{"compound": "GaBAs2", "space_group": "P-4m2", "system": "-3.6% axial strain in the [110] direction", "method": "SCAN", "energy relative to the unstrained structure [meV/atom]": 9.403, "axial stress under uniaxial loading (tensile positive) [GPa]": -4.545}
{"compound": "GaSrGeH", "space_group": "P3m1", "system": "ε_biax = +3% in the (0001) plane, all other strains zero", "method": "vdW-DF-C09", "energy relative to the unstrained structure [meV/atom]": 16.27, "mean in-plane stress (negative in compression) [GPa]": 4.226}
{"compound": "WC-type molybdenum phosphide", "system": "-1.5% axial strain in the [1-100] direction", "method": "PET-OMAD-S (machine-learned potential)", "energy relative to the unstrained structure [meV/atom]": 2.125, "axial stress under uniaxial loading (tensile positive) [GPa]": -3.276}
{"compound": "face-centered cubic gold", "system": "(001) biaxial strain, ε = +2%", "method": "r2SCAN", "remark": "doubtful", "energy relative to the unstrained structure [meV/atom]": -0.005}
{"compound": "Ge2Si", "space_group": "I41/amd", "system": "+1% biaxial strain in the (001) plane", "method": "GFN1-xTB (tight binding)", "energy relative to the unstrained structure [meV/atom]": 1.575, "mean in-plane stress (negative in compression) [GPa]": 1.051}
{"compound": "rocksalt titanium mononitride", "system": "under uniaxial strain of -3.6% in the [110] direction, other dimensions fixed", "method": "GFN1-xTB (tight binding)", "energy relative to the unstrained structure [meV/atom]": 13.95, "axial stress under uniaxial loading (tensile positive) [GPa]": -15.19}
{"compound": "zincblende aluminum arsenide", "system": "-0.8% axial strain in the [001] direction", "method": "PBE+D3", "energy relative to the unstrained structure [meV/atom]": 0.328, "axial stress under uniaxial loading (tensile positive) [GPa]": -0.562}
{"compound": "zinc-blende BeSe", "space_group": "F-43m", "system": "+2.4% uniaxial strain along [110]", "method": "PBE", "energy relative to the unstrained structure [meV/atom]": 4.062, "axial stress under uniaxial loading (tensile positive) [GPa]": 3.035}
{"compound": "hexagonal lanthana", "system": "under uniaxial strain of -3.6% in the [0001] direction, other dimensions fixed", "method": "LAK", "energy relative to the unstrained structure [meV/atom]": 10.56, "axial stress under uniaxial loading (tensile positive) [GPa]": -5.024}
{"compound": "rhombohedral germanium monotelluride", "system": "(11-20) biaxial strain, ε = +1%", "method": "CHGNet 0.3.0 (machine-learned potential)", "energy relative to the unstrained structure [meV/atom]": 0.322, "mean in-plane stress (negative in compression) [GPa]": 0.179}
{"compound": "fluorite-type Ga2Pt", "system": "(110) biaxial strain, ε = -1%", "method": "PBEsol", "remark": "doubtful", "energy relative to the unstrained structure [meV/atom]": 1.696}
{"compound": "tetragonal platinum monosulfide", "system": "ε_biax = -3% in the (001) plane, all other strains zero", "method": "PET-OMat-S (machine-learned potential)", "energy relative to the unstrained structure [meV/atom]": 26.02, "mean in-plane stress (negative in compression) [GPa]": -8.006}